First-principles data

## isolated neutral Fe–Ir diatomic system, lowest electronic state found, head-on collision, vs. center-of-mass energy
scalar-relativistic r2SCAN results
remark: not checked against measurements; lacks spin-orbit coupling, which matters here
r_min at 1 eV: 1.649 Å
r_min at 3 eV: 1.591 Å
r_min at 10 eV: 1.461 Å
r_min at 30 eV: 1.279 Å
r_min at 100 eV: 1.060 Å